DFT results

formula	space group	system	functional	remark	result	experiment
Au2Sn3	R-3c	Ag substituting for Au, 1 in 12	hybrid DFT (HSE06)	-	near-Fermi-level density of states (DOS, window half-width ≈ 0.4 eV) 0.379 states/eV per atom	-
BaCuBiSe<sub>3</sub>(010) slab	P2<sub>1</sub>/m, no. 11	film thickness 10.4 Å	hybrid DFT (HSE06)	-	surface energy γ 0.49 J/m²	-
Bi<sub>2</sub>Si<sub>3</sub>O<sub>9</sub>	P6<sub>3</sub>/m, no. 176	point defect Co<sub>Bi</sub>, on 1 of 4 sublattice sites	hybrid DFT (HSE06)	doubtful: it includes the strain energy of another functional's geometry	substitution energy E<sub>sub</sub> 1.53 eV	-
Ga<sub>7</sub>P<sub>2</sub>As<sub>5</sub>	Cm, no. 8	neutral point defect As<sub>P</sub> (site 2 of 2), 28-atom simulation cell, with respect to the elemental phases	rMS-RPBEl	doubtful: it includes the strain energy of another functional's geometry	ΔE<sub>f</sub> 0.15 eV	-
Tl<sub>5</sub>Br<sub>4</sub>I	I4/mmm, no. 139	-	BEEF-vdW	-	hole effective mass (harmonic mean over directions) 0.402 m_e	-
double perovskite Ca<sub>2</sub>MgWO<sub>6</sub>(010) slab	-	film thickness 11.1 Å	DFT (r2SCAN)	-	E<sub>vac</sub> − E<sub>CBM</sub> 3.27 eV	-
YLuO3	R-3	(0001) surface, 5.0 Å film	hybrid DFT (HSE06)	-	calculated direct band gap 3.567 eV	-
Zr3Co8In	P3m1	-	DFT (r2SCAN)	-	a 4.890 angstrom; c lattice constant 8.080 angstrom	-
Sc<sub>2</sub>InN	P6<sub>3</sub>/mmc, no. 194	-	PET-MAD-S 1.6 (machine-learned potential)	-	bulk modulus K 89 GPa	-
BeZnS<sub>2</sub>	-	slab cut parallel to the (010) plane, t<sub>film</sub> ≈ 12 Å, surface ∥ parent {10-10}_hex	DFT (PBEsol)	-	a 3.577 angstrom; cell parameter along the b axis 5.920 angstrom; avg. NN distance r<sub>NN</sub> 2.148 angstrom; z<sub>max</sub> − z<sub>min</sub> of the atomic positions 10.53 angstrom	-
La<sub>2</sub>Pd<sub>2</sub>Cu	Immm, no. 71	-	DFT (PBEsol)	-	bulk modulus K 89 GPa	-
CaCo<sub>2</sub>As<sub>2</sub>(100) slab	P4/nmm, no. 129	film thickness 6.1 Å	DFT (PBEsol)	-	avg. NN distance r<sub>NN</sub> 2.409 angstrom; extent of the slab's atomic coordinates along the surface normal 4.548 angstrom; shortest nearest-neighbor distance 2.227 angstrom	-
Ta<sub>2</sub>WMo(110) slab	P4mm, no. 99	film thickness 6.8 Å	DFT (PBEsol)	-	vacuum work function 4.75 eV	-
TiPt<sub>3</sub>Se<sub>8</sub>	P-3m1, no. 164	-	rVV10	doubtful: the average over energy may be far from the value at the Fermi level itself, and can even change the other way	near-Fermi-level density of states (DOS, window half-width ≈ 0.4 eV) 0.351 states/eV per atom	-
BaN<sub>3</sub>Cl	P2<sub>1</sub>/m, no. 11	-	hybrid DFT (HSE06)	-	average distance from Cl to its 16 nearest neighbors 3.461 angstrom	-
MgPb7Se7S	Cm	-	DFT (r2SCAN)	-	electron effective mass 0.20 m_e	-
perovskite InCrO<sub>3</sub>(100) slab	-	film thickness 8.0 Å	DFT (r2SCAN)	not the ground state	surface energy γ 1.72 J/m²	-
M'-type GdTaO<sub>4</sub>	-	-	DFT (r2SCAN)	-	maximum local spin moment 6.929 Bohr magnetons	-
Fe<sub>2</sub>Ir<sub>5</sub>Ni<sub>2</sub>	-	slab cut parallel to the (001) plane, ca. 11 Å thick, in the ordered crystal's own setting, outermost Fe sites occupied by Ru	DFT (PBEsol)	-	near-Fermi-level density of states (DOS, window half-width ≈ 0.2 eV) 1.282 states/eV per atom; DOS spin polarization near E<sub>F</sub> 1.54 %; maximum local spin moment 2.380 Bohr magnetons	-
Sc<sub>6</sub>Pb<sub>2</sub>S	P-3m1, no. 164	-	DFT (r2SCAN)	-	volume 22.6 Å3/atom	-
CaPd<sub>4</sub>Ga<sub>2</sub>Al(10-10) slab	R-3m, no. 166	film thickness 5.0 Å	AM05	doubtful	near-Fermi-level density of states (DOS, window half-width ≈ 0.2 eV) 0.405 states/eV per atom	-
Hf<sub>3</sub>PtSe<sub>8</sub>	C2/m, no. 12	-	HSE06+D3	-	average interlayer spacing 6.352 angstrom	-
V5Au	Cmmm	-	MACE-MPA-0 (machine-learned potential)	without LO-TO splitting	highest-frequency Γ mode without LO–TO splitting 245 1/cm	-
low cristobalite (SiO<sub>2</sub>)	-	(001) slab, film thickness 5.3 Å	DFT-LDA	-	E<sub>vac</sub> − E<sub>CBM</sub> 4.65 eV	SiO2 (amorphous): electron affinity = 0.9 eV (298 K)
eulytine-type Bi<sub>4</sub>Ge<sub>3</sub>O<sub>12</sub>	-	-	rev-vdW-DF2	-	calculated largest spacing between adjacent energy levels near the Fermi level 3.667 eV; calculated energy separation between the highest filled and lowest empty states 3.667 eV	band gap = 4.1 eV (eulytite, 298 K, approximate value)
Ba<sub>2</sub>Pt<sub>3</sub>Zn<sub>6</sub>	P31m, no. 157	neutral point defect H<sub>i</sub>, 33-atom simulation cell, with respect to the elemental phases	hybrid DFT (HSE06)	doubtful: it includes the strain energy of another functional's geometry	ΔE<sub>f</sub> -0.19 eV	-
Fe9Ge	C2/m	(010) surface, 4.0 Å film	DFT (PBEsol)	-	calculated electronic band gap 0.00 eV	-
Sc3HfCu2	P4mm	(110) surface, 9.0 Å film	hybrid DFT (HSE06)	-	magnetic moment per atom 0.20 Bohr magnetons per atom	-
Y2ScAlO6	P21/c	(010) surface, 8.3 Å film	DFT (PBEsol)	-	E<sub>vac</sub> − E<sub>CBM</sub> 2.57 eV	-
Pt<sub>3</sub>SSe<sub>2</sub>Te<sub>3</sub>	Cm, no. 8	-	HISS	-	near-Fermi-level density of states (DOS, window half-width ≈ 0.4 eV) 0.151 states/eV per atom	-
BeZn<sub>2</sub>Te<sub>3</sub>(100) slab	Imm2, no. 44	film thickness 10.4 Å	SevenNet-0 (machine-learned potential)	-	surface energy γ 0.25 J/m²	-
Ba<sub>2</sub>ZnSi<sub>2</sub>O<sub>7</sub>	C2/c, no. 15	point defect H<sub>O</sub> (site 4 of 4), on 1 of 14 sublattice sites	r²SCAN-L	-	total magnetization of the cell 1 Bohr magnetons; maximum local spin moment 0.209 Bohr magnetons	-